DFT results

A free-standing 0.9 nm thick (010) film of PtSi (platinum silicide) in Pnma (5 monolayers, 300 K, transport along [100], projected onto atomic spheres) was studied in DFT (r2SCAN), where its fraction of the ballistic conductance carried by layer 1 from the top (Pt/Si) equals 24.8 %, its fraction of the ballistic conductance carried by layer 2 from the top (Pt/Si) equals 17.0 % and its fraction of the ballistic conductance carried by layer 3 from the top (Pt/Si) equals 16.3 %.
Within ωB97X-D3(BJ), gaseous Rh(NMe2)3⁻ (doublet, anion of: tris(dimethylamido)rhodium) is found to have a net Hirshfeld charge on the Rh atom of 0.28 e, a lowest Hirshfeld group charge among the N(CH3)2 ligands of -0.46 e, a highest sum of Hirshfeld atomic charges within one dimethylamido ligand of -0.37 e, an unpaired spin population on rhodium from Hirshfeld analysis of 0.70, a lowest spin population on any dimethylamino ligand from Hirshfeld analysis of 0.07 and a highest Hirshfeld spin population of any NMe2 group of 0.12.
Within r2SCAN+rVV10, wurtzite AlN with Zn on 12.5% of the cation sites and Ti on 12.5% of the cation sites (stress-free, one quasi-random Al36Zn6Ti6N48 cell) is found to have a low-frequency dielectric constant for E ⊥ c, clamped cell of 9.36 and a static dielectric tensor component ε33 at fixed strain of 12.00.
A C atom (in C16H36MgN4; bonded to 3 H and C; C-C 1.50 Å; one of 2 alike) of reacted bis(N,N'-diisopropylacetamidinato)magnesium (turned into C16H36MgN4 (with H2 from the slab, on O)) on α-cristobalite SiO2(101) surface with 4.9 single silanol groups per nm² (coverage 0.61 × 10¹⁴ cm⁻²) was studied in r2SCAN on r2SCAN+rVV10 geometries (remark: other products may be lower), where its net Bader charge of the carbon atom in the ground state equals -0.02 e, its Bader charge of C with the core hole (hole charge included) equals -1.15 e, its adsorbate Bader electron gain in the core-hole state (overstates charge transfer) equals 0.06 and its CLS_max − CLS_min for C 1s over like atoms (initial state) equals 0.21 eV.
Within LDA on r2SCAN+rVV10 geometries, a free-standing (112) film of 8 cation layers cut from tetragonal (P42/nmc) HfO2 (indexed on a 3.6 × 3.6 × 5.2 Å cell, bare) (remark: not checked against measurements) is found to have a total energy of the corresponding bulk phase relative to the bulk m-phase (P21/c) of 114.6 meV per cation.
Within HSE06 on r2SCAN+rVV10 geometries, a free-standing (010) slab of polar orthorhombic (Pca21) Hf0.5Zr0.5O2 with 4 cation layers (polar axis c, Hf and Zr in alternate planes, in-plane lattice relaxed, with areas as cut, bare) (remark: not checked against measurements; the k-mesh can miss a band edge) is found to have a χ (bulk CBM, two-surface average) of 2.93 eV.
Within r2SCAN+rVV10, lone tungsten adatom on suspended monolayer 1H-MoS2 with one Mo vacancy and its entire first S coordination shell of six atoms also vacant (transition state for permeation through the layer) is found to have an out-of-plane distance from the centre plane of the sheet of 0.02 angstrom, a Bader charge on the W atom of 0.40 e, a Hirshfeld spin population of W, N↑ − N↓ of 0.00 Bohr magnetons, a spin moment of the whole cell (N↑ − N↓) of 0 Bohr magnetons, a shortest W–S distance d_min of 2.21 angstrom and a shortest W–Mo distance d_min of 2.82 angstrom.
Si-substituted Pca2₁ ZrO2, 6.25% of cation sites ((001) layer strained biaxially by -1%, random alloy modelled by a single Zr30Si2O64 SQS, no domain walls, long axis as 1 and polarization direction as 3, fluorite taken as the nonpolar reference) was studied in DFT-PBEsol (remark: not checked against measurements), where its clamped-film piezoelectric coefficient d33,f along the film normal equals -3.62 pm/V.
An O atom (bonded to 2 Ga and 1 Zn; 3.92 Å from the defect) at interstitial H (charge -1; as a hydroxyl; nearest metals Zn at 2.3 Å, Zn at 2.5 Å, Zn at 2.6 Å, In at 2.7 Å and Ga at 3.3 Å) in amorphous InGaZnO4 was studied in DFT (r2SCAN) (remark: not checked against measurements; a learned potential made the glass; it may ionize in a larger cell; metals trap two of the electrons, and in HSE06 such forms are almost never as stable as charge +1; without the cell's charged background, about 0.2 eV higher per unit of positive charge; with the core hole its sign may differ), where its initial-state O 1s core-level binding energy shift relative to the O average in the defect-free film equals 0.55 eV and its initial-state contribution to the O 1s binding energy shift, referenced to the same atom with no defect present equals 0.51 eV.
Within r2SCAN+rVV10, the reaction Mn* + 2 Cl* + Hacac(g) → Mn vacancy + MnCl(acac)(g) + HCl(g) at a top Mn atom (originally bonded to 5 Cl) on MnCl2(10-14) (1.58 nm² cell) (remark: this method missed its lab check on which materials etch) is found to have an overall reaction energy per removed atom of 2.65 eV.
Within RPBE on rescaled r2SCAN geometries, C trapped at a vacancy of Si in IrSi (iridium monosilicide) in Pnma (remark: not checked against measurements) is found to have a log10 of the vacancy-to-host-atom ratio at which half of the carbon is trapped at 100 °C of -23.6, a log10 of the vacancy-to-host-atom ratio at which half of the carbon is trapped at 400 °C of -13.4 and a log10 of the vacancy-to-host-atom ratio at which half of the carbon is trapped at 800 °C of -8.7.
near-interfacial H_i defect in an a-SiO2/a-InGaZnO4 stack (1.9 Å inside a-InGaZnO4 from interface 2, O coordination number 1 (q = +1) and 1 (q = -1)) was studied in DFT (r2SCAN) (remark: one site in one model; shallow levels aren't counted), where its charge state stable throughout the band gap of amorphous InGaZnO4 equals 1 e.
P42/nmc Hf0.5Zr0.5O2 containing 12.5 cation% W and compensating cation vacancies on 6.25% of the cation sites (fully relaxed Zr14Hf12W4O64 supercell, one special quasi-random structure) was studied in r2SCAN+rVV10 (remark: the tetragonal cell is distorted, and is tetragonal only on average), where its ρ equals 8.050 g/cm^3 and its effective polar optical phonon frequency equals 250 cm^-1.
single Pd atom on freestanding 1T-HfSe2 monolayer with one Se vacancy in the top Se layer was studied in r2SCAN+rVV10 (remark: not checked against measurements), where its ΔE‡ for downward passage through the sheet, relative to the landing site on the upper face equals 1.99 eV and its through-sheet diffusion barrier from below, starting at the landing site equals 0.58 eV.
Within RPBE-D3(0) on r2SCAN+rVV10 geometries, one NO molecule on free-standing monolayer h-BN with a triangular nine-atom hole (six B and three N) whose 9 rim atoms each carry one H (remark: r2SCAN+rVV10 missed its lab check on the few such cases measured) is found to have an adsorption energy (in its physisorption well on the way out, negative if bound) of -0.230 eV and an adsorption energy (in its physisorption well on the way in, negative if bound) of -0.181 eV.
An O atom (bonded to 1 Ga and 2 Zn; to 2 Ga and 1 Zn without the defect; 3.40 Å from the defect) at an O vacancy (charge +2; the missing O was bonded to 1 Ga and 3 Zn; nearest metals Ga at 2.1 Å, Zn at 2.2 Å, Zn at 2.2 Å, Zn at 2.2 Å and Ga at 3.0 Å) in a-Ga-Zn-O (cation ratio Ga:Zn = 1:1) was studied in LAK on r2SCAN geometries (remark: such values missed their lab check; a learned potential made the glass; includes a lasting rearrangement of the glass), where its electric quadrupole coupling constant C_Q of the O-17 nucleus equals 4.29 MHz.